LiCuIn2F8 (C2/m)
functional: PET-MAD-S 1.6 (machine-learned potential)
remark: doubtful
E_f: -2.57 eV/atom